Computed values

* non-crystalline Nb–O (28.6 at.% Nb and 71.4 at.% O): r²SCAN+rVV10 (remark: a learned potential made the glass) volumetric mass density 4.32 g/cm³
* non-crystalline La–Al–O (20 at.% La, 20 at.% Al and 60 at.% O), Co(Al) defect, mean over sites: HSE06 (remark: this method missed its lab check; a learned potential made the glass; only 2 of 6 sites gave a value) vertical trap level above the valence band edge for q = -1 → -2 5.85 eV, energy separation from the vertical -1 → -2 level up to the conduction band edge -0.57 eV
* melt-quenched amorphous 32.1Ta2O5–17.2Al2O3–26.9ZrO2–23.9HfO2 (mol%): r²SCAN+rVV10 (remark: a learned potential made the glass) ion-clamped dielectric constant 4.09, static dielectric constant (electronic + ionic) 17.0
* amorphous Sn56Al39In5 oxide: r²SCAN+rVV10 (remark: a learned potential made the glass) specific heat capacity in the harmonic approximation at 100 K 0.163 J/(g K), specific heat capacity in the harmonic approximation at 150 K 0.258 J/(g K), specific heat capacity in the harmonic approximation at 200 K 0.337 J/(g K), specific heat capacity in the harmonic approximation at 250 K 0.399 J/(g K), specific heat capacity in the harmonic approximation at 300 K 0.446 J/(g K), specific heat capacity in the harmonic approximation at 400 K 0.507 J/(g K)